ordered Mg₀.₄Zn₀.₆Se₀.₈Te₀.₂ (R3m), (112̄0) facet, thickness t = 4.1 Å by DFT (PBEsol) -> EA 3.4 eV
InSbSe2 (R-3m), (10-10) surface, 9.6 Å film by TASK -> EA 3.6 eV
ordered Mg₀.₂Cd₀.₂Zn₀.₆Te (Cm), (0 1 0) facet, thickness t = 4.4 Å by HISS+SOC -> EA 2.8 eV
ordered HfSSe₀.₅Te₀.₅ (Pm), two-dimensional structure, layer count 1 by r2SCAN meta-GGA -> EA 5.0 eV
Ca2ScSbO6 (P21/c), (010) surface, 11.3 Å film by r2SCAN meta-GGA -> EA 3.5 eV
CaHfO₃ (R3̄), (0001) facet, thickness t = 10.1 Å by DFT (PBEsol) -> EA 0.8 eV
InGa₃Al₂P₆ (C2), (1 0 0) facet, thickness t = 5.9 Å by r2SCAN meta-GGA -> EA 4.9 eV
AgBi₂O₃F (P2₁/m), (0 1 0) facet, thickness t = 5.3 Å by DFT-LDA -> EA 3.5 eV
CdHg2S3 (I-4m2), (100) surface, 4.1 Å film by HSE06 hybrid DFT -> EA 3.9 eV
Na₂LiRhH₆ (Fm3̄m), (1 1 0) facet, thickness t = 5.1 Å by MS-B86bl (remark: doubtful: the run may have ended in a false, metastable or unconverged electronic or spin state) -> EA 2.4 eV
ordered In₀.₅Al₀.₅P₀.₅Sb₀.₅ (P3m1), (112̄0) facet, thickness t = 8.5 Å by HSE06@PBE -> EA 3.6 eV
In2ZrF6 (C2/m), (010) surface, 15.5 Å film by DFT (PBEsol) -> EA 3.5 eV